Computed values

crystal, space group, system, functional, remark, result
magnesium zinc selenide MgZn₇Se₈, #216, "palladium-on-zinc substitution, ordered alloy, Wyckoff position 4b, coordinated by 4 Se at an average distance of 2.47 Å", r2SCAN, this charge state isn't settled, Bader charge of the Pd atom in charge state +1 0.36 e
CuAu-ordered GaAlAs₂, -, "palladium-on-aluminum substitution, alloy with an ordered atomic arrangement", r2SCAN, -, Bader charge of the Pd atom in charge state -2 -0.19 e